Crystal, Symmetry, System, Method, Remark, Result
ZrTa4C5, I4/mmm, "W substituting for Ta (site 2 of 2), 1 in 20", MACE-MPA-0 (machine-learned potential), -, substitution energy 1.50 eV
lithium niobate-type ZnGeO3, -, "sodium dopant on a zinc site (NaZn), 1 of 8 replaced", PBEsol, "doubtful: the moment doesn't fit the electron count, so bands are partly filled on this k-mesh", total magnetic moment per cell 0.519 Bohr magnetons; largest local magnetic moment (spin contribution) 0.035 Bohr magnetons
ScPt5P, P4/mmm, "neutral Sc vacancy, 28-atom cell", r2SCAN, -, mean radial shift ⟨Δr⟩ of the defect's first neighbours (negative if inward) -0.034 angstrom; maximum host-atom displacement 0.050 angstrom
Na-Li-Au compound Na2LiAu3, No. 194, "magnesium dopant on a sodium site (MgNa), 1 of 12 replaced", PBEsol, -, electronic density of states near the Fermi level (within about 0.4 eV) 0.261 states/eV per atom
Ag3Ti3Hf3Hg2Mg, No. 35, -, PBEsol, -, bulk modulus K 108 GPa
lanthanum hydride La2H5, No. 141, "(110) surface plane, 9.7 Å thick film", HSE06, -, WF 1.66 eV
RhPtAl2, Cmmm, "neutral Rh-on-Pt antisite, 32-atom cell, from the pure elements", PBEsol, -, formation energy -0.21 eV
Sr2MgSb2, Cmc21, -, PBEsol, -, electron effective mass m* 0.28 m0
La2RhPt3Si4, P-4m2, -, PBEsol, -, Voigt–Reuss–Hill shear modulus 48.17 GPa; aggregate Young's modulus Y (VRH) 131.2 GPa; elastic stiffness constant C11 243.5 GPa; elastic stiffness constant C12 86.25 GPa; elastic stiffness constant C13 134.5 GPa; elastic stiffness constant C33 229.9 GPa
PbClBr, Pnma, "(110) surface, 7.8 Å film", HSE06, -, VBM depth below vacuum 7.39 eV
LaSc2O4, Fd-3m, "neutral Sc vacancy, 56-atom cell", PBEsol, -, electronic density of states near the Fermi level (within about 0.4 eV) 0.312 states/eV per atom
Si7Ge3Sn4, No. 1, "antimony dopant on a tin site (SbSn) (next to 1 Si and 3 Sn), 1 of 8 replaced", rVV10, -, calculated E_gap (HOMO-LUMO) 0.000 eV